First-principles data

formula  case  method  remark  Ea from the adsorbed reactant [eV]
HCOOH* → CHOH* + O* on Cp-precovered Ru(0001) (1.9 Cp/nm²)  in-plane cell area 1.59 nm²  rev-vdW-DF2  this method missed its lab check on clean surfaces' barriers  0.69